Computed values

| Formula | Symmetry | System | Functional | Remark | Result |
|---|---|---|---|---|---|
| orthorhombic AgBiS | Pnma | - | r2SCAN+rVV10 | - | average volume per atom 27.6 Å³/atom |
| orthorhombic Ba₄Bi₄Se₁₁ | Pnnm | - | r2SCAN+rVV10 | - | formation energy -1.25 eV per atom |
| hexagonal C₂SbTi₃ | P6₃/mmc | - | DFT-PBEsol | - | mass density 6.19 g/cm^3; ΔE vs. competing phases -11 meV per atom; N(E_F) 0.41 per eV per atom |
| Bi3PtGe6O18 | P1 | - | DFT-r2SCAN | the magnetic order is undecided | largest site-resolved magnetic moment 0.45 μB; saturation magnetic polarisation J_s 0.03 T; energy of the lowest non-ferromagnetic order relative to the ferromagnetic state 0.0 meV per magnetic atom |
| Hf8Zr2NiSb5 | I422 | - | DFT-r2SCAN | - | formation energy -0.58 eV per atom |
| orthorhombic Ge₃SbTh₄ | Cmmm | - | DFT-r2SCAN | - | mass density 8.96 g/cm^3; ΔE vs. competing phases 4 meV per atom; cohesive energy E_c 5.72 eV per atom; N(E_F) 0.36 per eV per atom |
| NaAgTe | Pnma | (013) surface | r2SCAN+rVV10 | - | specific surface energy 0.48 J/m2 |
| tetragonal Cd₂CuInSe₄ | I4̄2m | - | DFT-r2SCAN | - | K_0 56 GPa |
| monoclinic Ag₁₆CuHg₈S₂₄Se₈Sn₇ | Cm | - | r2SCAN+rVV10 | - | elastic shear modulus 11 GPa; E-modulus 31 GPa |
| zincblende AlP (110) surface | - | atoms: as cut | r2SCAN+rVV10 | - | ionisation potential from a semi-local functional 5.34 eV; electron affinity (semilocal DFT) 3.47 eV |
| cubic MgPt₃ (110) surface | Pm3̄m | - | DFT-PBEsol | - | work function φ 4.82 eV |
| hexagonal GaGeK | P6₃/mmc | - | DD-r2SCANH with spin-orbit coupling | - | DD-r2SCANH minimum direct gap minus fundamental gap 0.23 eV |
| tetragonal PZr₃ (001) surface | P4₂/n | - | DFT-r2SCAN | - | specific surface energy 1.88 J/m2 |
| orthorhombic Sb₃Sc₄Se | Cmmm | - | DFT-r2SCAN | +1.07 eV on another face | r2SCAN adsorption energy of H relative to that of NH₂ 0.84 eV |
| tetragonal Au₅Co₄ | I4/mmm | - | DFT-r2SCAN | - | K_0 156 GPa |
| monoclinic As₂₄Co₂₃Rh₂₄W | Pm | - | DFT-r2SCAN | - | mass density 10.25 g/cm^3; ΔE vs. competing phases 136 meV per atom; cohesive energy E_c 4.62 eV per atom; N(E_F) 0.50 per eV per atom |